DFT results

PBEsol+DMFT predicts that the (100) surface plane of tetragonal Fe3Pt [I4/mmm, tetragonal] (5.5 Å thick film) has a largest lasting moment of a d shell in the paramagnet of 2.657 μB and a largest instantaneous moment of a d shell of 2.835 μB.